Q: What does HSE06 on r2SCAN geometries give for Ge_As substitutional defect at a 90° Shockley partial with Ga core in GaAs in F-43m (Burgers vector 1/6⟨112⟩, line along ⟨110⟩, glide plane (111), core structure: glide set, with the double-period reconstruction, one defect per 16.0 Å of line) (remark: not checked against measurements; includes the potential of a charged line, which depends on the cell)?
A: The charge transition level ε(+1/-1) at the dislocation core, relative to the bulk VBM is 0.76 eV.

Q: What does HSE06 on r2SCAN geometries give for H_N at an a-type edge threading dislocation in GaN in P63mc (Burgers vector 1/3⟨11-20⟩, line along [0001], glide plane (1-100), core structure: 8 ring, one defect per 10.4 Å of line) (remark: not checked against measurements)?
A: The +2/0 charge-state transition energy in the bulk crystal, away from the dislocation, referenced to the bulk valence band edge is 2.28 eV.

Task: estimate the r²SCAN result for Ti interstitial at the perfect 60° dislocation in Si in Fd-3m (Burgers vector 1/2⟨110⟩, line along ⟨110⟩, glide plane (111), core structure: glide set, with a 5/7 ring and its core atoms paired along the line, one defect per 15.4 Å of line) (remark: not checked against measurements).
Answer: +1/0 charge-state transition energy in the bulk crystal, away from the dislocation, referenced to the bulk valence band edge 0.69 eV